We ran HSE06 on r²SCAN geometries on an O atom (bonded to 1 Ga and 3 Zn; 3.25 Å from the defect) at interstitial H (charge +1; as a hydroxyl; nearest metals Zn at 2.2 Å, Ga at 2.4 Å, Zn at 2.6 Å, Zn at 2.7 Å and In at 2.7 Å) in amorphous phase of InGaZnO4 (270 K/ps quench) (remark: such values missed their lab check; a learned potential made the glass) and found that its ¹⁷O quadrupolar coupling constant C_Q is -3.22 MHz. When CH3C(CH3)NCCH3* → CH3C(CH2)NCCH3* + H* on the Si-terminated CoSi2(111) surface is calculated with RPBE//rev-vdW-DF2 (remark: not checked against measurements), the reaction energy at infinite separation of the adsorbed species is 0.05 eV. We ran RPBE//r²SCAN+rVV10 on the reaction F(g) → F(surface) on initially bare InP(110), after adsorbing 10.9 F per nm² (1.47 nm² cell) (remark: r2SCAN+rVV10 missed its lab check on metals; a rebuilt layer, which a real surface needn't reach) and found that its avg. reaction energy, zero to current coverage is -3.98 eV. We ran DFT (LDA) on wurtzite GaN alloyed with B at 4.17% of the cation sites ((0001) film at +1% biaxial strain, one quasi-random Ga46B2N48 cell, uniform polarization reversal through the layered hexagonal structure) (remark: the same calculation in r2SCAN+rVV10 missed its lab check; real films switch at far lower fields) and found that its forward-switching intrinsic Ec, from the steepest gradient of the energy–polarization path is 41.6 MV/cm and its backward intrinsic coercive field (maximum-slope estimate from the switching path) is 41.6 MV/cm. We ran LAK on r²SCAN geometries on a Ga atom (with a share of the trapped electrons; neighbours O at 1.90, 1.93, 2.08 and 2.19 Å; nearest metal Ga at 2.42 Å; 1.79 Å from the defect) at an O vacancy (charge 0; the missing O was bonded to 3 Ga; nearest metals Ga at 1.3 Å, Ga at 1.8 Å, Ga at 1.9 Å, Ga at 3.2 Å and Ga at 3.4 Å) in amorphous Ga2O3 (remark: such values missed their lab check; a learned potential made the glass; includes a lasting rearrangement of the glass; the sign means little, as η is near 1) and found that its ⁷¹Ga QCC (C_Q) is -16.3 MHz and its electric-field-gradient (EFG) asymmetry η is 0.91. We ran r²SCAN on HSE06 geometries on the Al–B complex (Al_Si–B_Si) in diamond cubic Si (charge -1, spin 1/2, about C3v symmetry, nucleus: Si with 1 B at 2.04 Å and 3 Si at 2.39 to 2.40 Å, 2.04 Å from the atom with the most spin, mean of 3 alike) (remark: probably depends on the cell's size) and found that its spin density integrated over the atom's Voronoi cell is 0.011 electrons. When the reaction [C4H9O3P]H* + HfCl4 → [C4H9O3P]HfCl3* + HCl at a full inhibitor layer of butylphosphonic acid (bound by BuPO3H2 + OH* → PC4H10O3* + H2O; 4.7 per nm²), less one molecule per cell, on a-Ta2O5 (4.7 OH/nm²) (1.27 nm² cell, gas at 10 Pa) is calculated with transition-state theory on optB88-vdW//r²SCAN+rVV10 (remark: not checked against measurements; from a constrained structure, not a true saddle; one patch of a glass that a learned potential made; the products lie above the transition state; the reference layer relaxed to a lower form; the slab has a lower form; with estimated vibrations), the activation energy of the reaction from the adsorbed state, from the local Arrhenius slope at 250 °C is 0.52 eV, the log10 of the forward rate constant from the adsorbed state (s⁻¹) at 250 °C is 8.1 and the log10 of the reactive uptake coefficient at 250 °C is 0.0. We ran HSE06-D3(BJ)//r²SCAN+rVV10 on the reaction NH3(g) + CH3* → NH2* + CH4(g) (exchange with a surface group; the molecule's H atom bonds to the surface group's C atom, and the rest of the molecule stays on the surface) at a surface Ga atom on Mg-substituted GaN(0001) (one Mg at the closest equivalent top-layer position with no bond to the reaction site, surface otherwise H-covered) (H on three top atoms in four, a neighbouring Ga bears H, 1.05 nm² cell) (remark: not checked against measurements; other bonds change too; the surface rearranged as it relaxed) and found that its activation energy from the start of the reaction path is 1.53 eV, its transition-state energy relative to the separated reactants is -0.21 eV and its Eb,rev referenced to the adsorbed products is 0.49 eV. When an O atom (neighbours Ga at 1.85 Å (which has 4 O), Zn at 2.01 Å (5 O), Zn at 2.04 Å (4 O), Zn at 2.07 Å (4 O); 2.53 Å from the defect) at interstitial H (charge 0; as H on metal; nearest metals Zn at 1.7 Å, Zn at 1.8 Å, Ga at 3.2 Å, Ga at 3.3 Å and Ga at 3.3 Å) in amorphous GaZnO_x (Ga/Zn = 1/1) is calculated with DFT-r2SCAN (remark: a learned potential made the glass; the structure isn't a minimum in HSE06; this form is never the stable one in HSE06), the A_iso(¹⁷O) is -32.9 MHz, the smallest-magnitude principal value of the ¹⁷O hyperfine tensor is -12.3 MHz, the intermediate-magnitude principal value of the ¹⁷O hyperfine tensor is -12.4 MHz and the principal ¹⁷O hyperfine coupling constant of largest magnitude is -74.1 MHz. When VAl3 (101) [I4/mmm, No. 139] (outer planes as cut: Al/Al/V/Al at depths of 0.0/0.9/1.7/2.6 Å, axes: 3.8 × 3.8 × 8.3 Å) is calculated with rev-vdW-DF2 (remark: not checked against measurements), the γ_surf (at mid-range chemical potentials) is 1.91 J/m^2, the γ_surf (Al-poor limit) is 1.99 J/m^2 and the γ_surf (Al-rich limit) is 1.83 J/m^2. When SiHCl3 + SiF2 → SiHCl2SiClF2 (insertion, gas phase) is calculated with CCSD(T)//ωB97X-D3(BJ) (remark: the same calculation in ωB97M-V missed its lab check on activation energies), the enthalpy of the singlet transition state relative to the separated reactants at 298 K is 72.8 kJ/mol. We ran r²SCAN ΔSCF on r²SCAN+rVV10 geometries on a Cl atom (bonded to Ru of the surface) of intact adsorbed SnCl4 on clean RuAl(110) surface (coverage 1.00 per nm²) (remark: not checked against measurements; partly dissociated, with a bond stretched by over 18%; at best metastable, as a reacted form is lower) and found that its Cl 2p3/2 BE shift (after adding the work function of the surface without adsorbates, reference: Cl attached to Sn in SnCl4 vapor) is -4.02 eV, its Cl 2p3/2 BE shift, initial-state part (adsorbate-free surface WF added, reference: Cl bonded to Sn in gas-phase SnCl4) is -1.21 eV and its final-state effect on the Cl 2p3/2 core-electron binding energy shift from Cl bonded to Sn in gaseous SnCl4, with energy scales aligned by adding the adsorbate-free surface's work function is -2.81 eV. When EtCOOH adsorbed on bare Ru(0001) (coverage 0.99 per nm², intact) is calculated with vdW-DF2 (remark: the same calculation in r2SCAN+rVV10 missed its lab check), the adsorption energy (negative if bound) is -0.72 eV. When the gas-phase dissociative ionization e⁻ + MgH(NH2) → Mg(NH2)⁺ + H + 2 e⁻ is calculated with PBE0-D3(BJ)//ωB97X-D3(BJ) (remark: not checked against measurements), the 0 K thermochemical limit for the reaction is 10.01 eV. We ran ωB97M-V//ωB97X-D3(BJ) on gaseous SnO(OH)2 (name: dihydroxooxotin) and found that its cation energy change on optimisation from the neutral molecule's geometry is -0.43 eV and its change in anion energy upon geometry optimization from the neutral structure is -1.23 eV. When the electron-induced heterolysis NbO(OH)2 → NbO(OH)⁺ + OH⁻ in the gas phase is calculated with PBE0-D3(BJ)//ωB97X-D3(BJ) (remark: not checked against measurements), the 0 K thermochemical limit for the reaction is 10.97 eV.